Calculated properties

r2SCAN on r2SCAN+rVV10 geometries gives a surface O atom (bonded to 3 Hf; 3.2 Å below the adsorbate-free surface's top heavy atom) beside intact adsorbed AlMe2(OiPr) on F-terminated m-HfO2(-111) (18.3 F nm⁻²) (surface concentration Γ = 0.76 nm⁻²) (remark: the surface is metastable, as it has a lower form; a bond of the surface opens) a net Bader charge of the oxygen atom in the ground state of -1.26 e and a Bader charge on O in the core-hole state, including the charge of the hole of -0.77 e.